Relaxed structures from a DFT study of perovskite SrZrO3 with 1 La for Sr and 1 Na for Sr in 8 formula units; lowest arrangement found, stress-free

They can include metastable forms, forms that only their symmetry keeps from distorting, and reference structures, such as a clean host or a free molecule. Many lattices were held, and may come from another functional. Learned potentials proposed many of the starting structures, and made any amorphous part.

A crystal, started in the perovskite structure (LaNaSr6Zr8O24), loosely relaxed in PBEsol with the lattice free:
{"group": "Pm", "cell": {"a": 8.161, "b": 8.157, "c": 8.164, "beta": 90.62}, "sites": [["La", "1b", 0.024, 0.5, 0.4777], ["Na", "1a", 0.9953, 0, 0.9958], ["O", "1a", 0.2248, 0, 0.6898], ["O", "1a", 0.2974, 0, 0.2792], ["O", "1a", 0.7224, 0, 0.203], ["O", "1a", 0.8021, 0, 0.7715], ["O", "1b", 0.1981, 0.5, 0.2194], ["O", "1b", 0.279, 0.5, 0.7944], ["O", "1b", 0.704, 0.5, 0.7148], ["O", "1b", 0.7841, 0.5, 0.3019], ["O", "2c", 0.0007, 0.299, 0.7027], ["O", "2c", 0.0007, 0.227, 0.3005], ["O", "2c", 0.2114, 0.2105, 0.9952], ["O", "2c", 0.2807, 0.3005, 0.4959], ["O", "2c", 0.4999, 0.2912, 0.2117], ["O", "2c", 0.5005, 0.2081, 0.7825], ["O", "2c", 0.7121, 0.211, 0.4964], ["O", "2c", 0.7815, 0.299, 0.9966], ["Sr", "1a", 0.4824, 0, 0.0085], ["Sr", "1a", 0.4924, 0, 0.515], ["Sr", "1a", 0.9795, 0, 0.5069], ["Sr", "1b", 0.0135, 0.5, 0.9732], ["Sr", "1b", 0.5153, 0.5, 0.4744], ["Sr", "1b", 0.5225, 0.5, 0.9821], ["Zr", "2c", 0.2495, 0.2473, 0.2419], ["Zr", "2c", 0.2512, 0.2486, 0.7463], ["Zr", "2c", 0.7516, 0.2484, 0.7466], ["Zr", "2c", 0.7532, 0.2478, 0.2429]]}

A crystal, started in the perovskite structure (LaNaSr6Zr8O24), relaxed in PBEsol with the lattice free:
{"group": "Pm", "cell": {"a": 8.157, "b": 8.156, "c": 8.171, "beta": 90.68}, "sites": [["La", "1a", 0.0177, 0, 0.474], ["Na", "1b", 0.5022, 0.5, 0.9939], ["O", "1a", 0.1939, 0, 0.713], ["O", "1a", 0.2703, 0, 0.3051], ["O", "1a", 0.7049, 0, 0.2193], ["O", "1a", 0.7819, 0, 0.7949], ["O", "1b", 0.2157, 0.5, 0.2109], ["O", "1b", 0.2986, 0.5, 0.7728], ["O", "1b", 0.7256, 0.5, 0.6918], ["O", "1b", 0.799, 0.5, 0.2815], ["O", "2c", 0.0006, 0.2036, 0.2222], ["O", "2c", 0.0015, 0.2925, 0.7896], ["O", "2c", 0.2083, 0.2819, 0.501], ["O", "2c", 0.2815, 0.1982, 0.0009], ["O", "2c", 0.5012, 0.2781, 0.3027], ["O", "2c", 0.5012, 0.2074, 0.7139], ["O", "2c", 0.7176, 0.2895, 0.9995], ["O", "2c", 0.7971, 0.2019, 0.5001], ["Sr", "1a", 0.02, 0, 0.989], ["Sr", "1a", 0.5177, 0, 0.9758], ["Sr", "1a", 0.5205, 0, 0.4849], ["Sr", "1b", 0.4794, 0.5, 0.5131], ["Sr", "1b", 0.9788, 0.5, 0.0128], ["Sr", "1b", 0.9923, 0.5, 0.5172], ["Zr", "2c", 0.2521, 0.2519, 0.752], ["Zr", "2c", 0.2555, 0.2524, 0.2459], ["Zr", "2c", 0.7475, 0.2522, 0.247], ["Zr", "2c", 0.7519, 0.2513, 0.7495]]}

A crystal, started in the perovskite structure (LaNaSr6Zr8O24), relaxed in r2SCAN+rVV10 with the lattice free:
{"group": "Pm", "cell": {"a": 8.177, "b": 8.178, "c": 8.186, "beta": 90.56}, "sites": [["La", "1a", 0.9838, 0, 0.5233], ["Na", "1b", 0.4983, 0.5, 0.0041], ["O", "1a", 0.218, 0, 0.2066], ["O", "1a", 0.2922, 0, 0.7813], ["O", "1a", 0.7309, 0, 0.6959], ["O", "1a", 0.8037, 0, 0.2867], ["O", "1b", 0.2032, 0.5, 0.7181], ["O", "1b", 0.2739, 0.5, 0.3075], ["O", "1b", 0.7012, 0.5, 0.224], ["O", "1b", 0.7819, 0.5, 0.7895], ["O", "2c", 0.2037, 0.2032, 0.5], ["O", "2c", 0.2843, 0.2901, 0.0008], ["O", "2c", 0.4988, 0.208, 0.2866], ["O", "2c", 0.4988, 0.277, 0.6985], ["O", "2c", 0.7182, 0.1988, 0.999], ["O", "2c", 0.7904, 0.2829, 0.4988], ["O", "2c", 0.9985, 0.2909, 0.2109], ["O", "2c", 0.9994, 0.2068, 0.7789], ["Sr", "1a", 0.4808, 0, 0.5146], ["Sr", "1a", 0.4828, 0, 0.023], ["Sr", "1a", 0.9808, 0, 0.0105], ["Sr", "1b", 0.0079, 0.5, 0.4839], ["Sr", "1b", 0.0194, 0.5, 0.9875], ["Sr", "1b", 0.5197, 0.5, 0.4879], ["Zr", "2c", 0.2488, 0.2518, 0.25], ["Zr", "2c", 0.2527, 0.2525, 0.7535], ["Zr", "2c", 0.7445, 0.2526, 0.7541], ["Zr", "2c", 0.7473, 0.2524, 0.2474]]}

A crystal, started in the perovskite structure (LaNaSr6Zr8O24), relaxed in LDA with the lattice free:
{"group": "Pm", "cell": {"a": 8.09, "b": 8.088, "c": 8.103, "beta": 90.72}, "sites": [["La", "1a", 0.0178, 0, 0.4738], ["Na", "1b", 0.5036, 0.5, 0.9913], ["O", "1a", 0.1927, 0, 0.7135], ["O", "1a", 0.2708, 0, 0.3066], ["O", "1a", 0.704, 0, 0.2183], ["O", "1a", 0.7832, 0, 0.7958], ["O", "1b", 0.2153, 0.5, 0.2096], ["O", "1b", 0.3018, 0.5, 0.7745], ["O", "1b", 0.7247, 0.5, 0.6897], ["O", "1b", 0.8009, 0.5, 0.2818], ["O", "2c", 0.0005, 0.203, 0.2208], ["O", "2c", 0.0015, 0.2941, 0.7909], ["O", "2c", 0.207, 0.2829, 0.5011], ["O", "2c", 0.2825, 0.196, 0.001], ["O", "2c", 0.5012, 0.2056, 0.7129], ["O", "2c", 0.5013, 0.2782, 0.3055], ["O", "2c", 0.715, 0.2917, 0.9991], ["O", "2c", 0.7977, 0.2015, 0.4999], ["Sr", "1a", 0.0213, 0, 0.9887], ["Sr", "1a", 0.5185, 0, 0.9742], ["Sr", "1a", 0.5216, 0, 0.484], ["Sr", "1b", 0.4778, 0.5, 0.5136], ["Sr", "1b", 0.9777, 0.5, 0.014], ["Sr", "1b", 0.9915, 0.5, 0.5183], ["Zr", "2c", 0.2522, 0.2518, 0.7524], ["Zr", "2c", 0.2558, 0.2524, 0.2458], ["Zr", "2c", 0.7472, 0.2524, 0.2468], ["Zr", "2c", 0.7517, 0.2516, 0.7493]]}
